compound & symmetry & system & theory & remark & result & lab value \\
\hline
ZnTe (zinc telluride) & F$\bar{4}$3m & +1.6% (001) biaxial strain, out-of-plane dimension fixed & GW (G0W0@PBE) & - & calculated band gap 2.04 eV & unstrained ZnTe (zinc blende, F-43m): band gap 2.25 eV \\
bcc ruthenium & - & - & AM05 & doubtful: it includes the strain energy of another functional's geometry & energy relative to the hcp structure 667.7 meV/atom & - \\
ScBSb$_2$ & Amm2 & - & DFT-LDA & - & calculated band gap 0.00 eV & - \\
YF$_3$ (yttrium fluoride) & P$\bar{3}$m1 & - & RPBE & - & calculated band gap 7.71 eV & - \\
Si (silicon) & - & two-dimensional (2D) nanosheet & GFN1-xTB (tight binding) & - & mean in-plane Young's modulus of the sheet 56.98 N/m & - \\
Ta6O & C2/m & -3% biaxial strain in the (001) plane, other dimensions held & DFT (PBE) & - & density of states within about 0.2 eV of the Fermi level 0.511 states/eV per atom & - \\
YIn3N4 & Pm-3m & - & PET-OMAD-S (machine-learned potential) & - & volume 13.1 Å³/atom & - \\
chalcopyrite CuInS2 & I-42d & +2% biaxial strain in the (001) plane, other dimensions held & DFT (PBE) & - & mean distance to the nearest neighbour 2.414 Å; shortest distance from Cu to its first shell of neighbours 2.371 Å; longest distance from Cu to its first shell of neighbours 2.371 Å & - \\
Ni$_2$Hf & Fd$\bar{3}$m & using the HfZn$_2$ cell parameters & vdW-DF-cx & - & density of states within about 0.2 eV of the Fermi level 0.667 states/eV per atom; largest spin moment on one atom 0.000 μB & - \\
ZrNbSr$_2$O$_6$ & P4/mmm & - & DFT (PBEsol) & - & density of states within about 0.2 eV of the Fermi level 0.211 states/eV per atom & - \\
GaY$_3$P$_4$ & Pm$\bar{3}$m & - & HSEsol & - & calculated band gap 0.00 eV & - \\
Al$_4$Co$_{15}$ & P4/mmm & biaxial ε$_∥$ = -3%, (001) plane & DFT (PBEsol) & - & volume 11.1 Å³/atom & - \\